rhombohedral V$_{2}$Ti$_{2}$MoC$_{5}$ (vanadium titanium molybdenum carbide) (space group R3m), neutral C vacancy defect (site 2 of 5), relative to the pure elements, supercell of 40 atoms by r²SCAN+SOC (remark: doubtful: it includes the strain energy of another functional's geometry) → defect formation energy 0.13 eV
triclinic Sc$_{3}$PTe (space group P-1), neutral Sc vacancy defect (site 3 of 3), relative to the pure elements, supercell of 30 atoms by DFT-PBEsol → defect formation energy 1.45 eV
monoclinic Pb$_{5}$HgTe$_{6}$ (lead mercury telluride) (space group C2/m), neutral Pb vacancy defect (site 3 of 3), relative to the pure elements, supercell of 36 atoms by DFT (LDA) (remark: doubtful: it includes the strain energy of another functional's geometry) → defect formation energy 1.99 eV
orthorhombic Rb$_{2}$ZnGe (rubidium zinc germanide) (space group Cmcm), neutral native Rb interstitial, relative to the pure elements, supercell of 32 atoms by DFT-r2SCAN → defect formation energy 1.98 eV